We ran r2SCAN on Sc$_{2}$V$_{4}$Ge$_{3}$C$_{3}$ in C2/c, monoclinic and found that its mean Bader charge (Sc) is 1.59 e, its mean Bader charge (V) is 1.28 e, its mean Bader charge (Ge) is -0.91 e and its mean Bader charge (C) is -1.85 e.